DFT results

At the r2SCAN level, monoclinic ZrRuGa2 in P2_1/m shows a V_zz at the Zr nucleus of -6.39 ×10²¹ V/m², a η_Q(Zr) of 0.97, an absolute value of eQV_zz/h at the zirconium nucleus of 27.2 MHz, a highest Zr NQR frequency of 7.22 MHz, a V_zz at the Ru nucleus of 5.07 ×10²¹ V/m² and a η_Q(Ru) of 0.65.

According to r2SCAN, tetragonal LaAu2Sn2 in P4/nmm has a V_zz at the La nucleus of 3.77 ×10²¹ V/m², a η_Q(La) of 0.00, an absolute value of eQV_zz/h at the lanthanum nucleus of 18.8 MHz and a highest La NQR frequency of 4.02 MHz.

At the r2SCAN level, rhombohedral KIO3 in R3m shows a ΔE(VB1–VB2) of 0.85 eV.

At the r2SCAN level, tetragonal CrPd2Pt in P4/mmm shows a nearest-neighbour bond length d(Cr–Pd) of 2.75 Å and a nearest-neighbour bond length d(Pd–Pt) of 2.75 Å.

At the r2SCAN+rVV10 level, Sb2XeF14 in P-1 shows a V_zz at the Xe nucleus of -252 ×10²¹ V/m², a η_Q(Xe) of 0.06, an absolute value of eQV_zz/h at the xenon nucleus of 694 MHz and a highest Xe NQR frequency of 347 MHz.

At the HSE06 level, MgHgSe2 in Pna21 shows a computed smallest direct gap of 1.75 eV, a computed band gap with SOC of 1.64 eV and a computed lowest direct bandgap including spin-orbit interaction of 1.64 eV.

According to r2SCAN+rVV10, monoclinic Rb2PbSn2S4 in C2/m has a ΔE(VB1–VB2) of 0.95 eV.

According to r2SCAN, tetragonal La2MgAg in P4/mmm has an absorptive part of the interband relative permittivity at 0.5 eV of 55, an absorptive part of the interband relative permittivity at 0.75 eV of 41, an absorptive part of the interband relative permittivity at 1 eV of 30, an absorptive part of the interband relative permittivity at 1.25 eV of 26, an absorptive part of the interband relative permittivity at 1.5 eV of 24 and an absorptive part of the interband relative permittivity at 2 eV of 13.

At the r2SCAN level, tetragonal Ru4Zn3 in I4/mmm shows a real part of the dielectric constant at a wavelength of 633 nm of 12 and a dielectric loss factor ε″ at 633 nm wavelength of 41.

According to HSE06, monoclinic PdCrTe4 in C2/m has a computed band gap E_g of 0.0 eV.

At the r2SCAN level, Nb4Rh5As5 in I-4 shows a nearest-neighbour bond length d(Nb–Rh) of 2.51 Å and a nearest-neighbour bond length d(Rh–As) of 2.51 Å.

According to r2SCAN, Fe4Co3 in R3m has an electron occupation of the 3d subshell per iron atom of 6.7, a mean energy of the filled iron 3d states measured from the Fermi level of -2.85 eV, an electron occupation of the 3d subshell per cobalt atom of 7.7 and a mean energy of the filled cobalt 3d states measured from the Fermi level of -2.99 eV.